crystal, space group, case, functional, remark, result
GaP, -, "hafnium at the gallium position (Hf_Ga), charge -1, spin 1, about C3v symmetry, nucleus: Ga with 4 P at 2.34 to 2.37 Å, 3.89 Å from the atom with the most spin, mean of 6 alike", PBEsol on HSE06 geometries, the isotropic part lacks core polarization, isotropic hf interaction constant a of ⁶⁹Ga 148 MHz; ⁶⁹Ga anisotropic hyperfine parameter b (A∥ = a + 2b) 1.79 MHz
TaSi2, No. 180, interstitial osmium (Os_i) diffusion, optB86b-vdW on r²SCAN geometries, not checked against measurements, Em along [001] 2.08 eV; migration barrier in all three dimensions 2.18 eV; highest saddle-point energy along the Os diffusion path relative to bulk Os 5.39 eV
Cu3Au, No. 221, "cleavage fracture on (100) planes, Cu₃Au-type, interplanar spacing 1.87 Å at the cut, Cu layer exposed on one fracture surface, Cu/Au mixed layer on the other", DFT-r2SCAN, -, unrelaxed E_sep (opening δ = 0.15 Å) 0.112 J/m^2; unrelaxed E_sep (opening δ = 0.3 Å) 0.337 J/m^2; unrelaxed E_sep (opening δ = 0.45 Å) 0.626 J/m^2; unrelaxed E_sep (opening δ = 0.56 Å) 0.855 J/m^2; unrelaxed E_sep (opening δ = 0.6 Å) 0.937 J/m^2; unrelaxed E_sep (opening δ = 0.8 Å) 1.341 J/m^2
Nb, -, "diffusion of niobium-site chromium via niobium vacancies, path: the lowest for long-range travel", DFT-PBEsol, an unconfirmed saddle, diffusion barrier 1.28 eV
Zn4SeS3, No. 215, "magnesium interstitial (Mg_i), chemically ordered alloy", DD-RSH-CAM, the guest may have taken a host atom's site, nearest-neighbor Mg-S distance (charge state 0) 2.39 Å
"the aqueous conversion of [Hg(C3H4N2)2(H2O)3]²⁺ (square pyramidal, singlet, ligand bound by 2 ring N, protonated at ring N ×2) to [Hg(C3H4N2)2(H2O)2]²⁺ (seesaw, singlet, ligand bound by 2 ring N, protonated at ring N ×2)", -, "balanced by liquid water; ligand, in any protonation state: imidazole", ωB97M-V/SMD//B3LYP-D4 with 12 explicit outer waters and a learned potential's vibrations, not checked against measurements; unsure by about 10 kJ/mol, ΔG° at 25 °C 12.0 kJ/mol
HfZrO4, Pc, "F on O's site next to La on Zr's site, polar orthorhombic phase, Hf and Zr in alternate (001) planes, charge -1, spin 1/2, on the O site with 1 Hf and 2 Zr at a mean 2.11 Å, about C1 symmetry, nucleus: Zr with 7 O at 2.07 to 2.22 Å, 3.3 Å from the atom with the most spin", DFT-HSE06, this charge is never the stable one, integrated spin magnetization in the atom's Voronoi volume 0.093 electrons; spin-up minus spin-down s occupation in the atom's PAW sphere 0.007 electrons; Nd↑ − Nd↓ in the atom's PAW sphere 0.067 electrons
"amorphous mixed oxide of indium, gallium and zinc in the atomic proportions 1:4:1", -, "O atom (bonded to 2 In and 2 Ga at 1.85 to 2.20 Å), defect-free, melt-quenched sample 6", HSE06 on r²SCAN geometries, such values missed their lab check; a learned potential made the glass, ¹⁷O quadrupole coupling C_Q (eQV_zz/h) 3.75 MHz
"amorphous mixed oxide of indium, gallium and zinc in the atomic proportions 2:1:1", -, "Ga atom (with a share of the trapped electrons; neighbours O at 1.85, 1.85 and 2.00 Å; nearest metal Ga at 2.43 Å; 1.7 Å from the defect) at an O vacancy (charge 0; the missing O was bonded to 1 In and 2 Ga; nearest metals Ga at 1.1 Å, Ga at 1.7 Å, In at 2.6 Å, In at 3.0 Å and Zn at 3.3 Å)", DFT-r2SCAN, not checked against measurements; a learned potential made the glass; with the core hole its sign may differ, "initial-state ΔBE(Ga 1s) vs. the Ga mean in the defect-free film -0.07 eV; Ga 1s binding energy shift without final-state effects, relative to the same atom in the absence of the defect 0.13 eV"
"aqueous conversion of [Pt(C2H6NO)(OH)3(H2O)] (octahedral, singlet, ligand bound by 1 alcohol O and 1 amine N) to [Pt(C2H7NO)(OH)4] (octahedral, singlet, ligand bound by 1 alcohol OH and 1 amine N, protonated at coordinated alcohol O)", -, "balanced by liquid water; ligand, in any protonation state: ethanolamine", ωB97M-V/SMD//B3LYP-D4 with no outer waters, not checked against measurements, ΔG° at 25 °C 8.8 kJ/mol
α-Al2O3, No. 167, "rhenium at the aluminum position (Re_Al), defect charge -1, electron spin 1/2, point symmetry ~C1", PBEsol on HSE06 geometries, -, total aluminum spin population 0.03 electrons; total oxygen spin population 0.23 electrons; total rhenium spin population 0.74 electrons
fluorinated In2O3(111) surface of the bixbyite phase at a F coverage of 3.4 nm⁻², -, "ligand transfer F* + SnCl4 → Cl* + SnFCl3, which hands Cl to a top In atom (originally bonded to 3 O and 3 F), simulation cell with a 1.78 nm² cross-section parallel to the surface", ωB97M-V//r²SCAN+rVV10, r2SCAN+rVV10 missed its lab check on barriers; a higher saddle may lie on the way; the barrier may be largely the molecule's release from another site; the reagent may bind far more strongly at the surface's O, intrinsic activation energy (relative to the adsorbed reactant) 1.35 eV; overall activation barrier including product desorption (maximum energy increase from any state to a subsequent one) 1.89 eV
a single Hf adatom at a B step (with a triangular microfacet) of Pd(111), -, -, DFT-PBEsol, "the same calculation in r2SCAN+rVV10 missed its lab check on barriers; the adatom is metastable, as it's lower once it enters or rearranges the surface; the program warned about an electronic state", "activation energy for adatom hopping on the upper terrace 0.099 eV; step-descent barrier by hopping, from the upper step edge 1.291 eV; Ehrlich–Schwoebel barrier for hopping (step-descent saddle energy minus terrace saddle energy) 1.268 eV; step-descent barrier by exchange, from the upper step edge 0.010 eV; ES barrier for descent by exchange, E_saddle(step) − E_saddle(terrace) -0.013 eV"
the reaction RuCp2* → Ru(cyclo[CCHCHCHCH])(Cp)* + H* on Ru(0001) precovered with 3.8 CO per nm², -, 1.59 nm² cell, rev-vdW-DF2, this method missed its lab check on clean surfaces' barriers; any barrier to entering the layer is left out, transition-state energy relative to the gas-phase reactant -1.12 eV
amorphous Hf2Si2O5N2, -, "reaction Hf-N + HCl → Hf-Cl + H-N of one molecule with one Hf-N bond, lowest found in a search over such bonds", PBE0-D3(BJ) on r²SCAN+rVV10 geometries, the same calculation in r2SCAN+rVV10 missed its lab check on reaction energies; a learned potential made the glass; the search is unsure in glasses with a metal; the attacked bond doesn't fully break, energy of the product minus that of the free molecule plus the empty glass -1.64 eV
Ti3AlC(001)/a-HfO2/Ti3AlC(001) stack, -, Al atom (bonded to 1 Cl at 2.24 Å and 8 Ti at 2.66 to 3.20 Å; bonded to the added Cl; 0.3 Å into the electrode from the electrode's outer plane) at Cl on O's site (1.9 Å into the amorphous HfO2 from the electrode's outer plane) in a stack, PBEsol ΔSCF on r²SCAN geometries, atoms' shifts narrowly missed their lab check; one small model of the interface; the stack's own moments are left out, "Al 2p CEBE (zero at EF, scale calibrated to one measured line) 72.86 eV"